Calculated properties

compound & system & method & remark & lowest removal energy found among the sites, with any ligands supplied by the surface [eV] \\
\hline
C54-type TiSi2(001), clean and reconstructed, after Cl adsorption at 7.7 nm⁻² & removal of one surface atom as TiCl4(g), 1.57 nm² cell & RPBE//r2SCAN+rVV10 & not checked against measurements; a rebuilt layer, which a real surface needn't reach; an upper bound & -0.46 \\
Ir(111)-(2×2)-O (0.25 ML O in fcc hollows) with 11.8 F per nm² adsorbed & removal of one surface atom as IrF6(g), 1.02 nm² cell & RPBE//r2SCAN+rVV10 & not checked against measurements; a rebuilt layer, which a real surface needn't reach; an upper bound; r2SCAN+rVV10's magnetism here may be an artefact & 0.41 \\
Ge(100)-(2×1), with one Cl on each dimer atom, after adsorbing 12.5 O per nm² & removal of one surface atom as GeO(g), 1.28 nm² cell & RPBE//r2SCAN+rVV10 & not checked against measurements; a rebuilt layer, which a real surface needn't reach; an upper bound & 2.34 \\
hydroxylated (111) face of MgO with fluorine in place of 3.3 of the original 13.1 bridge-bonded OH groups per square nanometer & removal of one surface atom as MgF2(g), 0.92 nm² cell & r2SCAN+rVV10 & not checked against measurements; an upper bound & 8.03 \\
Br/Mo(211) with 6.2 Br atoms nm⁻² adsorbed on the originally clean surface & removal of one surface atom as MoBr4(g), 0.97 nm² cell & r2SCAN+rVV10 & not checked against measurements; an upper bound; r2SCAN+rVV10's magnetism here may be an artefact & 9.48 \\
initially bare InP(110), after adsorbing 4.1 I per nm² & removal of one surface atom as InI(g), 1.47 nm² cell & r2SCAN+rVV10 & not checked against measurements; a rebuilt layer, which a real surface needn't reach; an upper bound & 3.30 \\
AlN(0001), with OH on three in four of the top Al atoms and H2O on the rest, after adsorbing 6.0 HCl per nm² & removal of one surface atom as NH3(g), 1.00 nm² cell & HSE06//r2SCAN+rVV10 & not checked against measurements; a rebuilt layer, which a real surface needn't reach; an upper bound; the polar slab has an unscreened field; the starting surface has a lower form & 0.68 \\
hydroxylated α-Al2O3(1-102), with 4.1 terminal OH and 4.1 bridging OH per nm², after replacing 5.8 OH per nm² by Br & removal of one surface atom as AlBr3(g), 1.22 nm² cell & r2SCAN+rVV10 & not checked against measurements; a rebuilt layer, which a real surface needn't reach; an upper bound; the starting surface has a lower form & 4.36 \\
GaN(0001) (initially 0.75 ML OH + 0.25 ML H2O filling the Ga top sites) with 5.7 Br atoms per nm² in place of OH & removal of one surface atom as GaBr3(g), 1.05 nm² cell & rev-vdW-DF2//r2SCAN+rVV10 & not checked against measurements; a rebuilt layer, which a real surface needn't reach; an upper bound; the polar slab has an unscreened field; the starting surface has a lower form & 5.19 \\
GaAs (110) surface, bare before adsorption, with 4.4 × 10¹⁴ O atoms/cm² adsorbed & removal of one surface atom as Ga(g), 1.35 nm² cell & r2SCAN+rVV10 & not checked against measurements; a rebuilt layer, which a real surface needn't reach; an upper bound & 5.51 \\
β-Si3N4(0001) bearing 6.0 OH and 6.0 NH per nm², following the adsorption of 0.7 HF per nm² & removal of one surface atom as NH3(g), 1.50 nm² cell & HSE06//r2SCAN+rVV10 & not checked against measurements; an upper bound; the starting surface has a lower form & 4.59 \\
initially bare VN(100), after replacing 1.5 N per nm² by 3 Cl each & removal of one surface atom as VCl(g), 0.67 nm² cell & r2SCAN+rVV10 & not checked against measurements; an upper bound; its electronic state is in doubt & 6.07 \\
clean (2×2) adatom-reconstructed Si(111) surface, with rest atoms, after uptake of 7.8 Cl atoms/nm² & removal of one surface atom as SiCl4(g), 1.53 nm² cell & rev-vdW-DF2//r2SCAN+rVV10 & not checked against measurements; a rebuilt layer, which a real surface needn't reach; an upper bound & 3.29 \\
F/Au(111) with 4.6 F atoms nm⁻² adsorbed on the originally clean surface & removal of one surface atom as AuF(g), 0.87 nm² cell & rev-vdW-DF2//r2SCAN+rVV10 & not checked against measurements; an upper bound & 3.21 \\
initially bare ZrN(100), after replacing 4.8 N per nm² by 3 F each & removal of one surface atom as NF3(g), 0.84 nm² cell & r2SCAN+rVV10 & not checked against measurements; a rebuilt layer, which a real surface needn't reach; an upper bound; its electronic state is in doubt; r2SCAN+rVV10's magnetism here may be an artefact & 17.75 \\
Br/Al(100) with 12.6 Br atoms nm⁻² adsorbed on the originally clean surface & removal of one surface atom as AlBr(g), 1.27 nm² cell & rev-vdW-DF2//r2SCAN+rVV10 & not checked against measurements; a rebuilt layer, which a real surface needn't reach; an upper bound & 1.29 \\
Br/Rh(111) with 4.0 Br atoms nm⁻² adsorbed on the originally clean surface & removal of one surface atom as Rh(g), 0.75 nm² cell & r2SCAN+rVV10 & not checked against measurements; an upper bound; r2SCAN+rVV10's magnetism here may be an artefact & 6.99 \\
Cl/Co(0001) with 6.3 Cl atoms nm⁻² adsorbed on the originally clean surface & removal of one surface atom as CoCl3(g), 0.63 nm² cell & r2SCAN+rVV10 & not checked against measurements; an upper bound & 6.93 \\
O/Ag(111) with 6.9 O atoms nm⁻² adsorbed on the originally clean surface & removal of one surface atom as AgO(g), 0.86 nm² cell & rev-vdW-DF2//r2SCAN+rVV10 & not checked against measurements; a rebuilt layer, which a real surface needn't reach; an upper bound & 4.16 \\
initially bare diamond(100), with symmetric dimers (2×1), after adsorbing 2.0 Cl per nm² & removal of one surface atom as CCl(g), 1.01 nm² cell & r2SCAN+rVV10 & not checked against measurements; an upper bound; its electronic state is in doubt; r2SCAN+rVV10's magnetism here may be an artefact & 8.32 \\
CoSi2(111) (Si/Co/Si trilayer termination) + 0.9 O/nm² (adsorbed on the bare surface) & removal of one surface atom as Co(g), 1.10 nm² cell & r2SCAN+rVV10 & not checked against measurements; an upper bound & 5.56 \\
initially bare tetragonal SrTiO3(001), SrO-ended, after adsorbing 7.4 HCl per nm² & removal of one surface atom as H2O(g), 1.21 nm² cell & rev-vdW-DF2//r2SCAN+rVV10 & not checked against measurements; a rebuilt layer, which a real surface needn't reach; an upper bound & 1.00 \\
H/c-TaN(100) (cubic phase) with 2.6 H atoms nm⁻² adsorbed on the originally clean surface & removal of one surface atom as TaH(g), 0.77 nm² cell & RPBE//r2SCAN+rVV10 & not checked against measurements; an upper bound; r2SCAN+rVV10's magnetism here may be an artefact; the starting surface has a lower form & 7.65 \\
clean Si0.5Ge0.5(100)-p(2×2) with asymmetric dimers after uptake of 1.6 H/nm² & removal of one surface atom as SiH(g), 1.23 nm² cell & rev-vdW-DF2//r2SCAN+rVV10 & not checked against measurements; an upper bound; one random arrangement of the alloy & 5.77 \\